DFT results

1. PbSn2ZnTe4 (space group P4mm): DFT-r2SCAN density of states N(E) averaged over approximately EF ± 0.2 eV 0.134 states/eV per atom
2. ScGe₂BiTe₅ (space group P3m1, No. 156), -1% biaxial strain in the (0001) plane: evGW0@r²SCAN calculated Eg^dir 0.948 eV
3. TbPdAl₅ (space group P4/mmm, No. 123): DFT-PBEsol shear sound speed (polycrystalline) 3.509 km s⁻¹, Debye temperature from elastic constants 442.5 K
4. Ti₃NbAl₁₂ (space group Im-3m, No. 229): rev-vdW-DF2 optical reflectivity at a wavelength of 589 nm 48.91 %, RI at 589 nm 2.980, 589 nm extinction coefficient 2.737, RI at 193 nm 0.814, 193 nm extinction coefficient 3.171
5. MgScAl₆ (space group P4/mmm, No. 123), -1% biaxial strain in the (001) plane: MS-B86bl average volume per atom 17.4 Å^3/atom
6. Fe₅Ir (space group Cmmm, No. 65), at 7.5 GPa: DFT-r2SCAN density of states N(E) averaged over approximately EF ± 0.2 eV 0.473 states/eV per atom, DOS spin polarization near EF -26.20 %, maximum local spin moment 2.814 μ_B
7. Mg₄SnS₂Se₃ (space group R-3m, No. 166): DFT-r2SCAN formation energy -1.28 eV per atom
8. Ge₅Si₄C (space group Imm2, No. 44), at 2.5 GPa: DFT-r2SCAN density of states N(E) averaged over approximately EF ± 0.2 eV 0.036 states/eV per atom
9. TiWAl₁₀ (space group P312, No. 149), +1.5% biaxial strain in the (0001) plane, other dimensions held: DFT-PBEsol (remark: doubtful) maximum local spin moment 0.303 μ_B
10. AuZn₅ (space group Cmmm, No. 65): DFT (LDA) density of states N(E) averaged over approximately EF ± 0.2 eV 0.285 states/eV per atom
11. SnPt₂S₃Se₃ (space group P3m1, No. 156): HSE06+D3 unit cell dimension a 3.645 angstrom, unit-cell parameter c 16.70 angstrom, theoretical density 7.277 g/cm3, mean NN distance 2.494 angstrom, minimum first-shell coordination distance d_min of Sn 2.652 angstrom, maximum first-shell bond length around tin 2.656 angstrom
12. KOsOBr₄ (space group C2/m, No. 12): rev-vdW-DF2 average volume per atom 25.2 Å^3/atom